Simulation summary

crystal	space group	case	theory	result
tungsten phosphide	I4₁md	-	TPSS	average DOS within approximately ±0.2 eV of the Fermi level 0.532 states/eV per atom; average Fermi velocity 4.789 10⁵ m/s
Ti₄NbCo₅	P4/mmm	-	r2SCAN	average DOS within approximately ±0.2 eV of the Fermi level 0.713 states/eV per atom; spin polarization around the Fermi energy 37.85 %; largest local spin magnetic moment μ_spin 1.274 μB
Cu2ZrP2	P-3m1	on the lattice of Cu2ZrAs2	WC	average DOS within approximately ±0.2 eV of the Fermi level 0.158 states/eV per atom
Ti₆CSb	R-3	-	optB88-vdW	average DOS within approximately ±0.2 eV of the Fermi level 0.706 states/eV per atom
BeSiB	F-43m	-	LDA	average DOS within approximately ±0.2 eV of the Fermi level 0.373 states/eV per atom; average Fermi velocity 9.387 10⁵ m/s
Hf₃CO₂	Immm	+2% (001) biaxial strain	PBEsol	average DOS within approximately ±0.2 eV of the Fermi level 0.343 states/eV per atom; strain-induced change in total energy 8.651 meV atom⁻¹; average in-plane stress (tensile positive) 5.591 GPa
PbZn₄S₄Te	R3m	-	r2SCAN	average DOS within approximately ±0.2 eV of the Fermi level 0.136 states/eV per atom
CaCu₄In	F-43m	-	HSE06	average DOS within approximately ±0.2 eV of the Fermi level 0.359 states/eV per atom